We ran HSE06 on BaCa₃Pd (Pm3̄m) (remark: doubtful: it includes the strain energy of another functional's geometry) and found that its enthalpy of formation is -0.35 eV per atom.
When KMg2BO3Cl2 (R32) is calculated with HSE06, the highest Γ-point phonon frequency of the simulation cell is 1293 1/cm.
We ran PBEsol on MoCuAl2 (P4/mmm) (remark: without LO-TO splitting) and found that its top zone-centre optical mode is 377 1/cm.
When Sn₅SSe₃Te (R3m) (+0.75% uniaxial strain along [0001]) is calculated with r2SCAN, the softest optical mode frequency at q = 0 (negative if unstable) is 30.60 1/cm.
When In4BAs2PSb2 (Cm) is calculated with r2SCAN, the average volume per atom is 26.8 Å^3/atom.
When TiPt₂Ni (I4/mmm) is calculated with SevenNet-l3i5 (machine-learned potential), the enthalpy of formation is -0.78 eV per atom.
When Mo₄V₂C₃ (P31m) is calculated with r2SCAN, the mass density is 8.070 g cm⁻³, the mean nearest-neighbour distance is 2.056 Å, the a is 5.200 Å, the c-axis lattice parameter is 4.584 Å and the average distance from the Mo site to its 3 nearest neighbors is 2.105 Å.
We ran r2SCAN on CaZn₄Te₅ (I4̄m2) and found that its average volume per atom is 31.3 Å^3/atom.